First-principles data

| Compound | Space group | Method | Hardening of the highest Raman-active phonon for 1% linear compression [cm-1] |
|---|---|---|---|
| Os4Si3 | Pnma | GGA-PBEsol | 21.4 |
| Ir2Pt6BeSi3 | Cmmm | r²SCAN | 12.7 |
| NdNi2Si2 | I4/mmm | GGA-PBEsol | 15.5 |
| AcBeSi | P63/mmc | r²SCAN | 21.8 |
| TiPt7BeSi | I4mm | r²SCAN | 28.7 |
| Co2AlGe2 | P-3m1 | r²SCAN | 12.5 |
| MnP-type iridium monosilicide | Pnma | r²SCAN | 32.9 |
| Cu2BeSiSe4 | I-4 | r²SCAN | 23.4 |
| NiAlGe | F-43m | r²SCAN | 17.1 |
| TiIrPt6BeSi | I4mm | r²SCAN | 29.7 |
| Ni11BeGe4 | I41/amd | r²SCAN | 24.1 |
| V4Mo2Si5 | Ibam | r²SCAN | 23.0 |